rev-vdW-DF2 predicts that monoclinic NaBaAgSnTe2S2 (C2) (remark: doubtful: the cell and its end members may not have kept one structure) has a formation energy referenced to the I-4 phases of NaBaAgSnS4 and NaBaAgSnTe4 of 17.18 meV atom⁻¹.
LDA gives triclinic NaBaAgSnTeS3 (P1) (remark: doubtful: it includes the strain energy of another functional's geometry) a formation energy referenced to the I-4 phases of NaBaAgSnS4 and NaBaAgSnTe4 of 18.03 meV atom⁻¹.